Simulation summary

H2SO4-assisted hydrolysis of the Si–N bond in the silicon nitride cluster model SiF3-NHSiH3 in aqueous solution, 3 further explicit waters, etchant at 1 mol/L, its parts already together, associative path; ωB97M-V/SMD//B3LYP-D4 (remark: this method missed its lab check; rough, as its top isn't a saddle; ωB97M-V's Si-N barriers are far below those from measured etch rates); gas-phase electronic part of the Gibbs energy barrier at 25 °C: 11.4 kJ/mol; thermal enthalpy part of the Gibbs energy barrier at 25 °C: 5.1 kJ/mol; entropic (-TΔS) part of the Gibbs energy barrier at 25 °C: -13.3 kJ/mol
wet-etch step in which HF in water breaks the Ga-N bond of the GaN cluster model GaF2(H2O)-NHGa(OH)2(H2O), 3 further explicit waters, etchant at 1 mol/L, a path on which the metal first binds the new group; ωB97M-V/SMD//B3LYP-D4 (remark: this method missed its lab check; the metal has fewer neighbors than in many solids, so may react far more easily than its film; the metal may hold too few waters; ωB97M-V's barriers on metals are below measured ones; forms with a further bridge, which can be much lower, were left out); gas-phase electronic part of the Gibbs energy barrier at 25 °C: 48.9 kJ/mol; continuum solvation part of the Gibbs energy barrier at 25 °C: 10.8 kJ/mol; zero-point part of the Gibbs energy barrier at 25 °C: -4.4 kJ/mol; thermal enthalpy part of the Gibbs energy barrier at 25 °C: -0.8 kJ/mol; entropic (-TΔS) part of the Gibbs energy barrier at 25 °C: 2.7 kJ/mol
OH⁻-mediated aqueous cleavage, with N(CH3)4⁺, of the Si-Si bond of SiF2-Si on a cage edge, in a ten-atom silicon cluster model capped with H mimicking a (100) face, 3 further explicit waters, etchant at 1 mol/L, its parts already together, associative path; ωB97M-V/SMD//B3LYP-D4 (remark: this method missed its lab check; rough, as its top isn't a saddle); gas-phase electronic part of the Gibbs energy barrier at 25 °C: -39.9 kJ/mol; continuum solvation part of the Gibbs energy barrier at 25 °C: 10.7 kJ/mol; zero-point part of the Gibbs energy barrier at 25 °C: 5.3 kJ/mol; thermal enthalpy part of the Gibbs energy barrier at 25 °C: 1.3 kJ/mol; entropic (-TΔS) part of the Gibbs energy barrier at 25 °C: 56.4 kJ/mol
aqueous silicon oxynitride etch step in which water breaks the Si-O bond of the model cluster Si(NH2)(OH)2-OSiH3 with the help of NH3, 3 further explicit waters, etchant at 1 mol/L, associative path; ωB97M-V/SMD//B3LYP-D4 (remark: this method missed its lab check; probably overstates the barrier, as another protonated group would leave first); gas-phase electronic part of the Gibbs energy barrier at 25 °C: 110.0 kJ/mol; continuum solvation part of the Gibbs energy barrier at 25 °C: -41.2 kJ/mol; zero-point part of the Gibbs energy barrier at 25 °C: -5.2 kJ/mol; thermal enthalpy part of the Gibbs energy barrier at 25 °C: -0.1 kJ/mol; entropic (-TΔS) part of the Gibbs energy barrier at 25 °C: -1.4 kJ/mol
wet-etch step in which HF in water breaks the Al-N bond of the AlN cluster model AlCl2(H2O)-NHAl(OH)2(H2O), 3 further explicit waters, etchant at 1 mol/L, a path on which the metal first binds the new group; ωB97M-V/SMD//B3LYP-D4 (remark: this method missed its lab check; the metal has fewer neighbors than in many solids, so may react far more easily than its film; the metal may hold too few waters; ωB97M-V's barriers on metals are below measured ones; forms with a further bridge, which can be much lower, were left out); gas-phase electronic part of the Gibbs energy barrier at 25 °C: 55.0 kJ/mol; continuum solvation part of the Gibbs energy barrier at 25 °C: 21.9 kJ/mol; zero-point part of the Gibbs energy barrier at 25 °C: -11.7 kJ/mol; thermal enthalpy part of the Gibbs energy barrier at 25 °C: 0.2 kJ/mol; entropic (-TΔS) part of the Gibbs energy barrier at 25 °C: -2.1 kJ/mol
wet-etch step in which HF in water breaks the Zn-Se bond of the ZnSe cluster model Zn(OH)(H2O)2-SeH, 3 further explicit waters, etchant at 1 mol/L, a path on which the metal first binds the new group; ωB97M-V/SMD//B3LYP-D4 (remark: this method missed its lab check; the metal has fewer neighbors than in many solids, so may react far more easily than its film; the metal may hold too few waters; ωB97M-V's barriers on metals are below measured ones); gas-phase electronic part of the Gibbs energy barrier at 25 °C: 79.5 kJ/mol; continuum solvation part of the Gibbs energy barrier at 25 °C: -24.1 kJ/mol; zero-point part of the Gibbs energy barrier at 25 °C: -0.5 kJ/mol; thermal enthalpy part of the Gibbs energy barrier at 25 °C: -3.6 kJ/mol; entropic (-TΔS) part of the Gibbs energy barrier at 25 °C: 7.7 kJ/mol
Si-N cleavage reaction in silicon nitride wet etching by aqueous H2PO4⁻ (model cluster Si(NHSiH3)F2-NHSiH3), 3 further explicit waters, etchant at 1 mol/L, associative path; ωB97M-V/SMD//B3LYP-D4 (remark: this method missed its lab check; ωB97M-V's Si-N barriers are far below those from measured etch rates); gas-phase electronic part of the Gibbs energy barrier at 25 °C: -145.7 kJ/mol; continuum solvation part of the Gibbs energy barrier at 25 °C: 118.9 kJ/mol; zero-point part of the Gibbs energy barrier at 25 °C: 8.7 kJ/mol; thermal enthalpy part of the Gibbs energy barrier at 25 °C: -1.2 kJ/mol; entropic (-TΔS) part of the Gibbs energy barrier at 25 °C: 57.4 kJ/mol
the aqueous oxidation of the Ga-P bond of Ga(OH)2(H2O)-PH2 (a cluster model of GaP) by H2O2, 2 further explicit waters, etchant at 1 mol/L, multistep oxidation; ωB97M-V/SMD//B3LYP-D4 (remark: this method missed its lab check; probably too high, as this functional overestimates saddles with a long O-O bond; the metal has fewer neighbors than in many solids, so may react far more easily than its film; the metal may hold too few waters; ωB97M-V's barriers on metals are below measured ones); gas-phase electronic part of the Gibbs energy barrier at 25 °C: 118.0 kJ/mol; continuum solvation part of the Gibbs energy barrier at 25 °C: -4.1 kJ/mol; zero-point part of the Gibbs energy barrier at 25 °C: -16.3 kJ/mol; thermal enthalpy part of the Gibbs energy barrier at 25 °C: 1.6 kJ/mol; entropic (-TΔS) part of the Gibbs energy barrier at 25 °C: -4.8 kJ/mol
Hf–O bond cleavage of the Hf(OH)3–OY(OH)2(H2O) cluster (a doped/mixed HfO2 model) by HF plus H3O⁺ in water, 3 further explicit waters, etchant at 1 mol/L, its parts already together, a path on which the metal first binds the new group; ωB97M-V/SMD//B3LYP-D4 (remark: this method missed its lab check; the metal has fewer neighbors than in many solids, so may react far more easily than its film; the metal may hold too few waters; ωB97M-V's barriers on metals are below measured ones; forms with a further bridge, which can be much lower, were left out); gas-phase electronic part of the Gibbs energy barrier at 25 °C: -73.9 kJ/mol; continuum solvation part of the Gibbs energy barrier at 25 °C: 129.2 kJ/mol; zero-point part of the Gibbs energy barrier at 25 °C: -0.6 kJ/mol; thermal enthalpy part of the Gibbs energy barrier at 25 °C: -0.3 kJ/mol; entropic (-TΔS) part of the Gibbs energy barrier at 25 °C: -2.2 kJ/mol
hydrolytic cleavage of the silicon–oxygen bond of the SiO2 model compound Si(OSiH3)3-OH facilitated by aqueous HF, 3 further explicit waters, etchant at 1 mol/L, associative path; ωB97M-V/SMD//B3LYP-D4 (remark: this method missed its lab check); gas-phase electronic part of the Gibbs energy barrier at 25 °C: 36.8 kJ/mol; continuum solvation part of the Gibbs energy barrier at 25 °C: -18.3 kJ/mol; zero-point part of the Gibbs energy barrier at 25 °C: 1.5 kJ/mol; thermal enthalpy part of the Gibbs energy barrier at 25 °C: -5.0 kJ/mol; entropic (-TΔS) part of the Gibbs energy barrier at 25 °C: 69.0 kJ/mol
aqueous oxidation of the Ge-H bond of GeH2(GeH3)-H (a cluster model of germanium) by peracetic acid with HF, 3 further explicit waters, etchant at 1 mol/L, its parts already together, one-step oxidation; ωB97M-V/SMD//B3LYP-D4 (remark: this method missed its lab check; B3LYP-D4 and ωB97M-V disagree, so the saddle may be misplaced; probably too high, as this functional overestimates saddles with a long O-O bond; ωB97M-V's barriers for Ge and SiGe are far above those from measured etch rates); gas-phase electronic part of the Gibbs energy barrier at 25 °C: 104.5 kJ/mol; continuum solvation part of the Gibbs energy barrier at 25 °C: -13.8 kJ/mol; zero-point part of the Gibbs energy barrier at 25 °C: -6.5 kJ/mol; thermal enthalpy part of the Gibbs energy barrier at 25 °C: 3.1 kJ/mol; entropic (-TΔS) part of the Gibbs energy barrier at 25 °C: 44.0 kJ/mol
aqueous-phase oxidation of the germanium–silicon bond in GeH(SiH3)(OH)-SiH3 (a model cluster for SiGe) using H2O2 as the oxidant along with NH3, 3 further explicit waters, etchant at 1 mol/L, its parts already together, multistep oxidation; ωB97M-V/SMD//B3LYP-D4 (remark: this method missed its lab check; ωB97M-V's barriers for Ge and SiGe are far above those from measured etch rates); gas-phase electronic part of the Gibbs energy barrier at 25 °C: 1.6 kJ/mol; continuum solvation part of the Gibbs energy barrier at 25 °C: -0.4 kJ/mol; zero-point part of the Gibbs energy barrier at 25 °C: 7.5 kJ/mol; thermal enthalpy part of the Gibbs energy barrier at 25 °C: -1.2 kJ/mol; entropic (-TΔS) part of the Gibbs energy barrier at 25 °C: 58.3 kJ/mol
reaction of the HF2⁻ anion with SiH(GeH3)2–OH (model compound for SiGe) that cleaves the Si–O linkage in water, 3 further explicit waters, etchant at 1 mol/L, associative path; ωB97M-V/SMD//B3LYP-D4 (remark: this method missed its lab check); gas-phase electronic part of the Gibbs energy barrier at 25 °C: -109.9 kJ/mol; continuum solvation part of the Gibbs energy barrier at 25 °C: 94.4 kJ/mol; zero-point part of the Gibbs energy barrier at 25 °C: 11.6 kJ/mol; thermal enthalpy part of the Gibbs energy barrier at 25 °C: -1.6 kJ/mol; entropic (-TΔS) part of the Gibbs energy barrier at 25 °C: 57.7 kJ/mol
H3PO4-assisted hydrolysis of the Si–O bond in SiF3-OGa(OH)2(H2O) (gallium silicate cluster model) in aqueous solution, 3 further explicit waters, etchant at 1 mol/L, associative path; ωB97M-V/SMD//B3LYP-D4 (remark: this method missed its lab check; the vibrations don't confirm a saddle; the metal has fewer neighbors than in many solids, so may react far more easily than its film; the metal may hold too few waters; forms with a further bridge, which can be much lower, were left out); gas-phase electronic part of the Gibbs energy barrier at 25 °C: -20.5 kJ/mol; continuum solvation part of the Gibbs energy barrier at 25 °C: 67.4 kJ/mol; zero-point part of the Gibbs energy barrier at 25 °C: -9.3 kJ/mol; thermal enthalpy part of the Gibbs energy barrier at 25 °C: 3.6 kJ/mol; entropic (-TΔS) part of the Gibbs energy barrier at 25 °C: -9.9 kJ/mol
the aqueous cleavage of the Mo-O bond of MoO2(OH)-OMoO2OH (a cluster model of MoO3) by acid hydrolysis with H3O⁺, no further explicit waters, etchant at 1 mol/L, hydrolysis; ωB97M-V/SMD//B3LYP-D4 (remark: this method missed its lab check; rough, as its top isn't a saddle; the metal has fewer neighbors than in many solids, so may react far more easily than its film; the metal may hold too few waters; with so few waters the barrier may be far off; ωB97M-V's barriers on metals are below measured ones; forms with a further bridge, which can be much lower, were left out); gas-phase electronic part of the Gibbs energy barrier at 25 °C: -76.2 kJ/mol; continuum solvation part of the Gibbs energy barrier at 25 °C: 77.1 kJ/mol; zero-point part of the Gibbs energy barrier at 25 °C: 3.9 kJ/mol; thermal enthalpy part of the Gibbs energy barrier at 25 °C: -2.0 kJ/mol; entropic (-TΔS) part of the Gibbs energy barrier at 25 °C: 41.0 kJ/mol
reaction of the NH2O⁻ anion with SiH3–GeH3 (model compound for SiGe) that cleaves the Si–Ge linkage in water, 3 further explicit waters, etchant at 1 mol/L, associative path; ωB97M-V/SMD//B3LYP-D4 (remark: this method missed its lab check; ωB97M-V's barriers for Ge and SiGe are far above those from measured etch rates); gas-phase electronic part of the Gibbs energy barrier at 25 °C: -22.4 kJ/mol; continuum solvation part of the Gibbs energy barrier at 25 °C: 32.2 kJ/mol; zero-point part of the Gibbs energy barrier at 25 °C: -9.0 kJ/mol; thermal enthalpy part of the Gibbs energy barrier at 25 °C: 3.2 kJ/mol; entropic (-TΔS) part of the Gibbs energy barrier at 25 °C: 40.4 kJ/mol